DFT results

Task: estimate the r²SCAN result for a lone ruthenium atom adsorbed on the (0001) plane of its own hcp crystal (Ru) (ideal cut) (remark: not checked against measurements; uses lower magnetic states in which it wasn't relaxed).
Answer: attempt frequency (Vineyard) 19 THz and magnitude of the imaginary frequency at the transition state 2.4 THz

Task: estimate the r²SCAN result for the Al vacancy on Al/Nb-terminated D022 Al3Nb(112) (ideal cut) (remark: not checked against measurements; its lowest form is Nb vacancy plus Nb on Al's site; uses lower magnetic states in which it wasn't relaxed).
Answer: Vineyard attempt frequency along [11-1] 9.8 THz and magnitude of the imaginary mode frequency at the saddle point for the hop along [11-1] 4.1 THz

Task: estimate the r²SCAN result for the Al surface vacancy on Al/Li-terminated L1_2-Al3Li(110) (top atoms shifted to the lowest form found in the cut's own cell) (remark: not checked against measurements; this form of the face wouldn't be stable in equilibrium).
Answer: Vineyard attempt frequency along [001] 29 THz and magnitude of the imaginary mode frequency at the saddle point for the hop along [001] 2.2 THz

Task: estimate the r²SCAN result for the V_{Si} defect in hexagonal palladium silicide (Pd2Si) (P-62m, hexagonal) (remark: not checked against measurements; the vibrations may not be converged with the k-points; a lower path may exist; the crystal distorts easily, so it may depend on the cell; may be far off, as the crystal is nearly unstable).
Answer: effective attempt frequency from the Vineyard formula, within the basal plane 0.79 THz